r2SCAN run on LaPtAl [C2/m] finished: ρ_calc = 8.543 g/cm^3, mean nearest-neighbor separation = 2.649 Å, unit-cell edge length a = 11.45 Å, lattice parameter b = 4.473 Å, c-axis length = 5.551 Å, ∠(a, c) of the conventional cell = 99.27 degrees
r2SCAN run on Sc4PTeSeS [P2/m] finished: ρ_calc = 4.555 g/cm^3, mean nearest-neighbor separation = 2.657 Å, unit-cell edge length a = 6.630 Å, lattice parameter b = 3.834 Å, c-axis length = 6.821 Å, ∠(a, c) of the conventional cell = 109.1 degrees
PBEsol run on Ge3Si4 [R-3m] finished: ρ_calc = 4.406 g/cm^3, mean nearest-neighbor separation = 2.518 Å, unit-cell edge length a = 3.623 Å, c-axis length = 32.84 Å, avg. NN distance at the Ge site (8 neighbors) = 2.749 Å
r2SCAN+rVV10 run on PtP2O2 [R-3m] finished: ρ_calc = 6.184 g/cm^3, mean nearest-neighbor separation = 2.060 Å, unit-cell edge length a = 3.020 Å, c-axis length = 29.47 Å, mean distance between the P site and its first-shell neighbors = 2.122 Å
HSE06 run on Ba2La2O5 [P4/mmm] finished: ρ_calc = 5.709 g/cm^3, mean nearest-neighbor separation = 2.468 Å, unit-cell edge length a = 4.607 Å, c-axis length = 8.670 Å, avg. NN distance at the La site (5 neighbors) = 2.317 Å
r2SCAN+rVV10 run on C10H10Br2N2Pd [C2/m] finished: ρ_calc = 2.409 g/cm^3, mean nearest-neighbor separation = 1.252 Å, unit-cell edge length a = 7.352 Å, lattice parameter b = 14.63 Å, c-axis length = 5.446 Å, ∠(a, c) of the conventional cell = 92.85 degrees
PBEsol run on TiRhPtZn [I-4m2] finished: ρ_calc = 12.07 g/cm^3, mean nearest-neighbor separation = 2.642 Å, unit-cell edge length a = 4.426 Å, c-axis length = 5.775 Å, avg. NN distance at the Rh site (8 neighbors) = 2.642 Å
PBEsol run on intermetallic Hf4Mn [Ibam] finished: ρ_calc = 12.98 g/cm^3, mean nearest-neighbor separation = 2.651 Å, unit-cell edge length a = 5.796 Å, c-axis length = 5.340 Å, avg. NN distance at the Mn site (10 neighbors) = 2.669 Å